Simulation summary

La2Ni4Sb2CN (space group C2/m), +1.5% uniaxial strain along [010] by HSE03 → electronic density of states near the Fermi level (within about 0.2 eV) 0.432 states/eV per atom, elastic strain energy 1.373 meV/atom, uniaxial normal stress (compression negative) 1.834 GPa
monoclinic PdPt$_{5}$ (space group No. 12), at 5 GPa by SG4 → electronic density of states near the Fermi level (within about 0.2 eV) 1.710 states/eV per atom
hexagonal Sc$_{2}$AsTe (space group No. 194) by HSE12 → volume 22.5 A^3/atom
monoclinic Cs$_{4}$MgCdSn$_{2}$ (space group No. 12), C2/m order with 33% unlike pairs by HSE06 → calculated energy gap 0.71 eV